Simulation summary

Within DFT (r2SCAN), Hf2Nb5 (space group R-3m) is found to have a mean density of states in a window of roughly ±0.2 eV centred on E$_F$ of 1.394 states/eV per atom.

ZrRhAl2 (space group Cmcm) was studied in MS2, where its mean density of states in a window of roughly ±0.2 eV centred on E$_F$ equals 0.583 states/eV per atom.